With CCSD(T)//ωB97X-D3(BJ), we obtain for the gas-phase dissociative ionization e⁻ + TeH(NEt2) → Te(NEt2) + H⁺ + 2 e⁻ (remark: not checked against measurements) a 0 K thermochemical threshold energy of 16.11 eV.
With PBE0-D3(BJ)//ωB97X-D3(BJ), we obtain for the gas-phase ion-pair formation e⁻ + MgCp(SiH3) → MgCp⁺ + SiH3⁻ + e⁻ (remark: not checked against measurements) a 0 K thermochemical threshold energy of 7.85 eV.
With PBE0-D3(BJ)//ωB97X-D3(BJ), we obtain for gas-phase formation of a rearranged NiPr2⁺ ion via e⁻ + SbCl2(NiPr2) → SbCl2 + NiPr2⁺ + 2e⁻ (remark: not checked against measurements) a 0 K thermochemical threshold energy of 6.95 eV.
Calculations on the gas-phase ion-pair formation e⁻ + As(NEtMe)2(OH) → As(NEtMe)2⁺ + OH⁻ + e⁻ with r2SCAN-D4//ωB97X-D3(BJ) (remark: not checked against measurements) yield a 0 K thermochemical threshold energy of 7.56 eV.
With PBE0-D3(BJ)//ωB97X-D3(BJ), we obtain for the gas-phase dissociative ionization e⁻ + MgCl(NMe2) → MgCl + NMe2⁺ (rearranged) + 2 e⁻ (remark: not checked against measurements) a 0 K thermochemical threshold energy of 8.51 eV.
Calculations on the gas-phase ion-pair formation e⁻ + Cr(CO)5(SMe2) → Cr(CO)4(SMe2)⁻ + CO⁺ + e⁻ with PBE0-D3(BJ)//ωB97X-D3(BJ) (remark: not checked against measurements) yield a 0 K thermochemical threshold energy of 14.24 eV.
With CCSD(T)//ωB97X-D3(BJ), we obtain for the AlBr3⁻/AlBr3(py) DEA channel (gas phase, intact pyridine as the neutral fragment) (py: pyridine) (remark: not checked against measurements) a 0 K thermochemical threshold energy of 0.23 eV.
Calculations on the EI channel yielding rearranged [N(Si(CH3)3)2]⁺ and neutral GaCl2 from gas-phase GaCl2(N(Si(CH3)3)2), with 2 electrons outgoing (hmds: bis(trimethylsilyl)amido) with r2SCAN-D4//ωB97X-D3(BJ) (remark: not checked against measurements) yield a 0 K thermochemical threshold energy of 9.47 eV.
With ωB97M-V//ωB97X-D3(BJ), we obtain for the gas-phase dissociative electron attachment e⁻ + Hf(SiCl3)(NMe2)3 → Hf(SiCl3)(NMe2)2 + NMe2⁻ (remark: not checked against measurements) a 0 K thermochemical threshold energy of 4.07 eV.
Calculations on the gas-phase dissociative electron attachment e⁻ + Nb(O)Et3 → Nb(O)Et2 + C2H5⁻ with B2GP-PLYP-D3(BJ)//ωB97X-D3(BJ) (remark: not checked against measurements) yield a 0 K thermochemical threshold energy of 3.08 eV.
Calculations on the gas-phase dissociative electron attachment e⁻ + PMe2(NEt2) → PMe2⁻ + NEt2 with CCSD(T)//ωB97X-D3(BJ) (remark: not checked against measurements) yield a 0 K thermochemical threshold energy of 2.34 eV.
Calculations on the gas-phase dissociative electron attachment e⁻ + Co(CO)2(NO)(NCMe) → Co(CO)2(NCMe)⁻ + NO (NCMe: acetonitrile) with PBE0-D3(BJ)//ωB97X-D3(BJ) (remark: not checked against measurements; the double hybrid and the other functionals disagree) yield a 0 K thermochemical threshold energy of 0.14 eV.
Calculations on the gas-phase ion-pair formation e⁻ + Te(NH2)(NEt2) → Te(NH2)⁻ + NEt2⁺ (rearranged) + e⁻ with PBE0-D3(BJ)//ωB97X-D3(BJ) (remark: not checked against measurements) yield a 0 K thermochemical threshold energy of 5.39 eV.
Calculations on the gas-phase dissociative electron attachment e⁻ + MgCp(NEt2) → Mg(NEt2)⁻ + Cp with ωB97M-V//ωB97X-D3(BJ) (remark: not checked against measurements) yield a 0 K thermochemical threshold energy of 2.60 eV.
With PBE0-D3(BJ)//ωB97X-D3(BJ), we obtain for the gas-phase dissociative ionization e⁻ + Cr(C2H4)(CO)4 → Cr(C2H4)(CO)3⁺ + CO + 2 e⁻ (remark: not checked against measurements; a ground state's spin is unsure) a 0 K thermochemical threshold energy of 8.23 eV.
With CCSD(T)//ωB97X-D3(BJ), we obtain for the gas-phase dissociative ionization e⁻ + Ge(NMe2)2 → Ge(NMe2) + NMe2⁺ (rearranged) + 2 e⁻ (remark: not checked against measurements) a 0 K thermochemical threshold energy of 8.70 eV.
Calculations on the gas-phase ion-pair formation e⁻ + Si(GeH3)(NMe2)3 → Si(GeH3)(NMe2)2⁻ + NMe2⁺ (rearranged) + e⁻ with PBE0-D3(BJ)//ωB97X-D3(BJ) (remark: not checked against measurements) yield a 0 K thermochemical threshold energy of 8.40 eV.
With ωB97M-V//ωB97X-D3(BJ), we obtain for the gas-phase dissociative ionization e⁻ + TiCl3(dmae) → TiCl3⁺ + dmae + 2 e⁻ (dmae: 2-dimethylaminoethoxo) (remark: not checked against measurements) a 0 K thermochemical threshold energy of 13.41 eV.
Calculations on the gas-phase dissociative electron attachment e⁻ + La(iPr-fmd)3 → La(iPr-fmd)2 + iPr-fmd⁻ (iPr-fmd: N,N'-diisopropylformamidinato) with PBE0-D3(BJ)//ωB97X-D3(BJ) (remark: not checked against measurements) yield a 0 K thermochemical threshold energy of 2.98 eV.
With B2GP-PLYP-D3(BJ)//ωB97X-D3(BJ), we obtain for the gas-phase ion-pair formation e⁻ + Sc(NHMe)3 → Sc(NHMe)2⁺ + NHMe⁻ + e⁻ (remark: not checked against measurements) a 0 K thermochemical threshold energy of 9.17 eV.
Calculations on the gas-phase dissociative ionization e⁻ + LaCl2(OiPr) → LaCl2⁺ + OiPr + 2 e⁻ with CCSD(T)//ωB97X-D3(BJ) (remark: not checked against measurements) yield a 0 K thermochemical threshold energy of 11.11 eV.
Calculations on the gas-phase dissociative electron attachment e⁻ + Sc(NMe2)3 → Sc(NMe2)2⁻ + NMe2 with ωB97M-V//ωB97X-D3(BJ) (remark: not checked against measurements) yield a 0 K thermochemical threshold energy of 3.14 eV.
Calculations on the F-loss channel forming ReOF4⁻ in DEA to gaseous ReOF5 with CCSD(T)//ωB97X-D3(BJ) (remark: not checked against measurements; some of this molecule's thresholds have a large triples correction) yield a 0 K thermochemical threshold energy of -0.12 eV.
Calculations on the gas-phase dissociative ionization e⁻ + ZnH(SMe) → ZnH + SMe⁺ (rearranged) + 2 e⁻ with B2GP-PLYP-D3(BJ)//ωB97X-D3(BJ) (remark: not checked against measurements) yield a 0 K thermochemical threshold energy of 11.23 eV.